Computed values

We ran r²SCAN+D3(BJ) on tetragonal titanium monotelluride (TiTe) (P4/nmm, No. 129) and found that its lattice constant a is 3.563 Å, its lattice constant c is 7.005 Å, its density is 6.555 g/cm³, its mean distance to the nearest neighbour is 2.801 Å and its mean distance from Te to its 5 nearest neighbours is 2.807 Å.
When the neutral Ag self-interstitial in tetragonal Sr2Pd3AgBi4 (P-4m2, No. 115) (30-atom cell) is calculated with BEEF-vdW, the density of states within about 0.4 eV of the Fermi level is 0.415 states/eV per atom.
When an orthorhombic RuNiSi(100) slab (Pnma, No. 62) (8.2 Å film) is calculated with HSE12s, the work function is 4.31 eV.
When a neutral Cd vacancy in CdIn2S2Se2 (C2) (35-atom cell, from the pure elements) is calculated with PBEsol+D3(BJ) (remark: doubtful: it includes the strain energy of another functional's geometry), the formation energy is 3.68 eV.
We ran rVV10 on a neutral S vacancy defect (next to 3 Mo) in monoclinic NbMo3S3Se5 (Cm, No. 8) (24-atom cell) and found that its density of states within about 0.4 eV of the Fermi level is 0.424 states/eV per atom.
We ran EAM (force field) on tetragonal TiAu2Cu (P4/mmm, No. 123) (remark: doubtful: it relaxed to a cell whose proportions differ from the given one's by over 8%) and found that its bulk modulus is 120 GPa.
When a monoclinic Ti3Cu2Al4(010) slab (C2/m, No. 12) (8.5 Å film) is calculated with PET-OMAD-S (machine-learned potential), the surface energy is 1.76 J/m².
We ran rev-vdW-DF2 on a sheet of Sn3S4Se2 (C2/m) (2 layers) and found that its electron affinity is 5.51 eV.
When the (001) surface of LaSc2Ga4 (Immm) (8.8 Å film) is calculated with HSE06, the work function is 3.28 eV.
We ran PET-OMat-S (machine-learned potential) on orthorhombic SnSiGe2C4 (I212121, No. 24) and found that its volume is 12.7 Å³ per atom.
We ran HSE12 on a tetragonal ZrTiSn(100) slab (P4/nmm, No. 129) (9.9 Å film) and found that its density of states within about 0.2 eV of the Fermi level is 0.555 states/eV per atom.
When Pd2Cu13 (P-1) is calculated with r2SCAN, the lattice constant a is 5.720 Å, the lattice constant b is 5.769 Å and the lattice constant c is 6.292 Å.
We ran PBEsol on an orthorhombic La2InGe(010) slab (Amm2, No. 38) (9.2 Å film) and found that its density of states within about 0.2 eV of the Fermi level is 1.103 states/eV per atom.
When a neutral Cu interstitial in HgNO3I (Pnma) (48-atom cell) is calculated with rVV10, the net spin moment of the cell is 1 μB and the largest spin moment on one atom is 0.169 μB.
When a substitutional Cu impurity at the Pt site (site 2 of 2) in tetragonal Fe4Pt3Ni (P4/mmm, No. 123) (16.7% Cu) is calculated with PBEsol+DMFT, the largest lasting moment of a d shell in the paramagnet is 2.586 μB and the largest instantaneous moment of a d shell is 2.807 μB.
We ran PBEsol on CaNi2P2O8 (R-3) and found that its largest spin moment on one atom is 1.569 μB.
When Ba2Sr2Au4As3P (C2) is calculated with PET-MAD-S 1.6 (machine-learned potential), the transverse speed of sound in a polycrystal is 1.921 km/s and the elastic Debye temperature is 215.5 K.
We ran PBEsol on a tetragonal FeCo2Pt(110) slab (P4mm, No. 99) (5.6 Å film) and found that its work function is 5.05 eV.
We ran HSE06 on the (0001) surface of Cu3Si (P63/mmc) (6.1 Å film) and found that its calculated band gap is 0.00 eV.
When Cd3SnTe4 (Pm-3m) is calculated with LAK, the volume is 31.0 Å³ per atom.
When a neutral Sr vacancy in SrCoGe2 (R-3m) (32-atom cell) is calculated with r²SCAN+rVV10 (remark: doubtful), the net spin moment of the cell is 8.437 μB.
When monoclinic Rb2TeO2F4 (C2/m, No. 12) is calculated with PBEsol, the elastic Debye temperature is 194.6 K.
We ran r2SCAN on orthorhombic Pt5In3 (Pbam, No. 55) and found that its density of states within about 0.4 eV of the Fermi level is 0.307 states/eV per atom, its shear modulus (Hill average) is 43.89 GPa, its Young's modulus (Hill average) is 121.9 GPa, its Poisson's ratio (Hill average) is 0.389, its longitudinal speed of sound in a polycrystal is 3.856 km/s and its transverse speed of sound in a polycrystal is 1.645 km/s.
When a neutral S vacancy defect (site 3 of 3) in orthorhombic Zn7S5Se2 (Imm2, No. 44) (28-atom cell, from the pure elements) is calculated with r²SCAN+D3(BJ)-ATM, the formation energy is 4.17 eV.